rhombohedral Al2O3 (R3m) / PET-OMat-S+D3(BJ) (machine-learned potential) / softest optical mode frequency at q = 0 (negative if unstable) 226.7 cm^-1